## Fe5Pt4Ni (space group Pmmm, #47)
PBEsol results
bulk modulus B: 228 GPa

## Ga4Al5InP4Sb6 (space group Cm, #8)
PET-OMat-S (machine-learned potential) results
bulk modulus B: 54 GPa

## YScCu2O4 (space group P-3m1, #164)
PBEsol results
bulk modulus B: 136 GPa

## Mn2Sn3O8 (space group C2/m)
rigid-ion Morse (force field) results
bulk modulus B: 108 GPa

## Ta3Nb5N12 (space group Pm)
PET-OMAD-S (machine-learned potential) results
bulk modulus B: 317 GPa

## SrCu3Si2 (space group P6_3/mmc, #194)
PBEsol results
bulk modulus B: 90 GPa

## Fe5Ga (space group C2/m, #12)
MACE-MPA-0 (machine-learned potential) results
bulk modulus B: 181 GPa

## GeBiTe3 (space group P-31m, #162)
rev-vdW-DF2 results
bulk modulus B: 22 GPa